Computed values

We ran G0W0@ωB97X-D3(BJ)//ωB97X-D3(BJ) on gaseous tBuBr (name: tert-butyl bromide) and found that its negative of the energy of occupied level 1 relative to vacuum, counted from the highest, degenerate levels grouped is 10.1 eV, its negative of the energy of occupied level 2 relative to vacuum, counted from the highest, degenerate levels grouped is 11.7 eV, its negative of the energy of occupied level 3 relative to vacuum, counted from the highest, degenerate levels grouped is 12.6 eV, its negative of the energy of occupied level 4 relative to vacuum, counted from the highest, degenerate levels grouped is 13.6 eV, its negative of the energy of occupied level 5 relative to vacuum, counted from the highest, degenerate levels grouped is 14.3 eV and its negative of the energy of occupied level 6 relative to vacuum, counted from the highest, degenerate levels grouped is 15.6 eV.
When gaseous Co(MeCp)(CO)2 (name: dicarbonyl(methylcyclopentadienyl)cobalt) is calculated with G0W0@ωB97X-D3(BJ)//ωB97X-D3(BJ) (remark: not checked against measurements), the negative of the energy of occupied level 1 relative to vacuum, counted from the highest, degenerate levels grouped is 7.3 eV, the negative of the energy of occupied level 2 relative to vacuum, counted from the highest, degenerate levels grouped is 7.5 eV, the negative of the energy of occupied level 3 relative to vacuum, counted from the highest, degenerate levels grouped is 8.3 eV, the negative of the energy of occupied level 4 relative to vacuum, counted from the highest, degenerate levels grouped is 9.3 eV, the negative of the energy of occupied level 5 relative to vacuum, counted from the highest, degenerate levels grouped is 9.5 eV and the negative of the energy of occupied level 6 relative to vacuum, counted from the highest, degenerate levels grouped is 9.7 eV.
When gaseous Mg(OH)2 (name: dihydroxomagnesium) is calculated with G0W0@ωB97X-D3(BJ)//ωB97X-D3(BJ), the negative of the energy of occupied level 1 relative to vacuum, counted from the highest, degenerate levels grouped is 11.0 eV.
When gaseous Ta(allyl)Cl4 (name: (allyl)tetrachlorotantalum) is calculated with G0W0@ωB97X-D3(BJ)//ωB97X-D3(BJ) (remark: not checked against measurements), the negative of the energy of occupied level 1 relative to vacuum, counted from the highest, degenerate levels grouped is 9.6 eV, the negative of the energy of occupied level 2 relative to vacuum, counted from the highest, degenerate levels grouped is 11.2 eV, the negative of the energy of occupied level 3 relative to vacuum, counted from the highest, degenerate levels grouped is 11.5 eV, the negative of the energy of occupied level 4 relative to vacuum, counted from the highest, degenerate levels grouped is 12.2 eV, the negative of the energy of occupied level 5 relative to vacuum, counted from the highest, degenerate levels grouped is 12.2 eV and the negative of the energy of occupied level 6 relative to vacuum, counted from the highest, degenerate levels grouped is 12.7 eV.
When gaseous TaCl4(OCH2CF3) (name: tetrachloro(2,2,2-trifluoroethoxo)tantalum) is calculated with G0W0@ωB97X-D3(BJ)//ωB97X-D3(BJ) (remark: not checked against measurements), the negative of the energy of occupied level 1 relative to vacuum, counted from the highest, degenerate levels grouped is 11.3 eV, the negative of the energy of occupied level 2 relative to vacuum, counted from the highest, degenerate levels grouped is 11.8 eV, the negative of the energy of occupied level 3 relative to vacuum, counted from the highest, degenerate levels grouped is 11.9 eV, the negative of the energy of occupied level 4 relative to vacuum, counted from the highest, degenerate levels grouped is 12.2 eV, the negative of the energy of occupied level 5 relative to vacuum, counted from the highest, degenerate levels grouped is 12.2 eV and the negative of the energy of occupied level 6 relative to vacuum, counted from the highest, degenerate levels grouped is 13.0 eV.
We ran G0W0@ωB97X-D3(BJ)//ωB97X-D3(BJ) on gaseous C2F3 (name: trifluorovinyl radical) (remark: not checked against measurements) and found that its negative of the energy of occupied level 1 relative to vacuum, counted from the highest, degenerate levels grouped is 10.6 eV, its negative of the energy of occupied level 2 relative to vacuum, counted from the highest, degenerate levels grouped is 10.9 eV, its negative of the energy of occupied level 3 relative to vacuum, counted from the highest, degenerate levels grouped is 12.0 eV, its negative of the energy of occupied level 4 relative to vacuum, counted from the highest, degenerate levels grouped is 16.2 eV, its negative of the energy of occupied level 5 relative to vacuum, counted from the highest, degenerate levels grouped is 16.8 eV and its negative of the energy of occupied level 6 relative to vacuum, counted from the highest, degenerate levels grouped is 17.3 eV.
We ran G0W0@ωB97X-D3(BJ)//ωB97X-D3(BJ) on gaseous W(O)H2 (name: dihydridooxotungsten) (remark: not checked against measurements) and found that its negative of the energy of occupied level 1 relative to vacuum, counted from the highest, degenerate levels grouped is 9.4 eV, its negative of the energy of occupied level 2 relative to vacuum, counted from the highest, degenerate levels grouped is 9.7 eV, its negative of the energy of occupied level 3 relative to vacuum, counted from the highest, degenerate levels grouped is 11.1 eV, its negative of the energy of occupied level 4 relative to vacuum, counted from the highest, degenerate levels grouped is 12.7 eV, its negative of the energy of occupied level 5 relative to vacuum, counted from the highest, degenerate levels grouped is 13.1 eV and its negative of the energy of occupied level 6 relative to vacuum, counted from the highest, degenerate levels grouped is 13.6 eV.
When gaseous SeMe(SiH3) (name: methyl(silyl)selenium) is calculated with G0W0@ωB97X-D3(BJ)//ωB97X-D3(BJ), the negative of the energy of occupied level 1 relative to vacuum, counted from the highest, degenerate levels grouped is 8.8 eV, the negative of the energy of occupied level 2 relative to vacuum, counted from the highest, degenerate levels grouped is 10.8 eV, the negative of the energy of occupied level 3 relative to vacuum, counted from the highest, degenerate levels grouped is 12.0 eV, the negative of the energy of occupied level 4 relative to vacuum, counted from the highest, degenerate levels grouped is 12.8 eV, the negative of the energy of occupied level 5 relative to vacuum, counted from the highest, degenerate levels grouped is 13.1 eV and the negative of the energy of occupied level 6 relative to vacuum, counted from the highest, degenerate levels grouped is 15.1 eV.
When gaseous BCl3(NH3) (name: amminetrichloroboron) is calculated with G0W0@ωB97X-D3(BJ)//ωB97X-D3(BJ), the negative of the energy of occupied level 1 relative to vacuum, counted from the highest, degenerate levels grouped is 10.7 eV, the negative of the energy of occupied level 2 relative to vacuum, counted from the highest, degenerate levels grouped is 11.2 eV, the negative of the energy of occupied level 3 relative to vacuum, counted from the highest, degenerate levels grouped is 11.7 eV, the negative of the energy of occupied level 4 relative to vacuum, counted from the highest, degenerate levels grouped is 11.8 eV, the negative of the energy of occupied level 5 relative to vacuum, counted from the highest, degenerate levels grouped is 14.0 eV and the negative of the energy of occupied level 6 relative to vacuum, counted from the highest, degenerate levels grouped is 15.3 eV.
When gaseous c-Si5H10 (name: cyclopentasilane) is calculated with G0W0@ωB97X-D3(BJ)//ωB97X-D3(BJ), the negative of the energy of occupied level 1 relative to vacuum, counted from the highest, degenerate levels grouped is 9.6 eV, the negative of the energy of occupied level 2 relative to vacuum, counted from the highest, degenerate levels grouped is 9.8 eV, the negative of the energy of occupied level 3 relative to vacuum, counted from the highest, degenerate levels grouped is 10.6 eV, the negative of the energy of occupied level 4 relative to vacuum, counted from the highest, degenerate levels grouped is 11.9 eV, the negative of the energy of occupied level 5 relative to vacuum, counted from the highest, degenerate levels grouped is 12.6 eV and the negative of the energy of occupied level 6 relative to vacuum, counted from the highest, degenerate levels grouped is 12.9 eV.
We ran G0W0@ωB97X-D3(BJ)//ωB97X-D3(BJ) on gaseous MgCl(OtBu) (name: (tert-butoxo)chloromagnesium) and found that its negative of the energy of occupied level 1 relative to vacuum, counted from the highest, degenerate levels grouped is 9.9 eV.
When gaseous MoO3 (name: molybdenum trioxide) is calculated with G0W0@ωB97X-D3(BJ)//ωB97X-D3(BJ) (remark: not checked against measurements), the negative of the energy of occupied level 1 relative to vacuum, counted from the highest, degenerate levels grouped is 11.6 eV, the negative of the energy of occupied level 2 relative to vacuum, counted from the highest, degenerate levels grouped is 12.0 eV, the negative of the energy of occupied level 3 relative to vacuum, counted from the highest, degenerate levels grouped is 14.2 eV, the negative of the energy of occupied level 4 relative to vacuum, counted from the highest, degenerate levels grouped is 15.0 eV, the negative of the energy of occupied level 5 relative to vacuum, counted from the highest, degenerate levels grouped is 28.2 eV and the negative of the energy of occupied level 6 relative to vacuum, counted from the highest, degenerate levels grouped is 28.8 eV.